First-principles data

r²SCAN run on (111) B2 GaRh surface in Pm-3m, #221, terminated by Ga over Rh and, on the other side, terminated by Rh over Ga finished: surface energy averaged over both terminations = 1.69 J m⁻², directionally averaged mean tensile surface stress f = 3.0 N/m
r²SCAN run on (001) Au₃La₄Pd surface in Pmm2, #25, terminated by La over Au and, on the other side, terminated by La over Pd finished: surface energy averaged over both terminations = 0.79 J m⁻², directionally averaged mean tensile surface stress f = 1.1 N/m
r2SCAN+rVV10 run on WMoSe4 in P-6m2, (0001) surface, ending in Se over Mo and, on the other side, ending in Se over W finished: surface energy averaged over both terminations = 0.20 J m⁻², cleavage energy = 24.7 meV/Å², directionally averaged mean tensile surface stress f = 0.0 N/m
r²SCAN run on (100) CoSiTi surface in Pnma, #62, terminated by Co over Si and, on the other side, terminated by Ti over Ti finished: surface energy averaged over both terminations = 2.60 J m⁻², directionally averaged mean tensile surface stress f = 1.4 N/m
r²SCAN run on (110) orthorhombic barium indium oxide surface, terminated by half a layer of In over BaO finished: surface energy averaged over both terminations = 0.97 J m⁻², directionally averaged mean tensile surface stress f = 0.3 N/m
r²SCAN run on (100) AuGa₄Pt₃Sr₂ surface in P-4m2, #115, terminated by SrPt₂Ga₂ over SrPtAuGa₂ and, on the other side, terminated by SrPtAuGa₂ over SrPt₂Ga₂ finished: surface energy averaged over both terminations = 0.93 J m⁻², directionally averaged mean tensile surface stress f = 0.9 N/m
r²SCAN run on (001) Cu₂S₄Ti surface in Imma, #74, terminated by half a layer of Cu over 2 S finished: surface energy averaged over both terminations = 0.45 J m⁻², directionally averaged mean tensile surface stress f = 0.0 N/m
r²SCAN run on (101) FePd₇ surface in I4/mmm, #139, terminated by Pd over Pd, Pd, Pd, Pd and Fe and, on the other side, terminated by Pd over Pd and Fe finished: surface energy averaged over both terminations = 1.91 J m⁻², directionally averaged mean tensile surface stress f = 1.9 N/m